{"formula": "Y3P2", "sg": "Pnma, no. 62", "xc": "DFT-r2SCAN", "magnetic moment [μ_B/atom]": 0.00}